First-principles data

Crystal, Symmetry, Case, Theory, Mean linear thermal expansion coefficient from 300 to 1600 K by molecular dynamics with a universal interatomic potential [ppm/K]
orthorhombic MgTaN2, No. 63, temperature: 1600, "PET-MAD, by classical dynamics", 10.2
monoclinic Pt2MoO7, No. 14, temperature: 1600, "PET-MAD, by classical dynamics", 7.8
hexagonal TiVSi4, No. 181, temperature: 1600, "PET-MAD, by classical dynamics", 13.8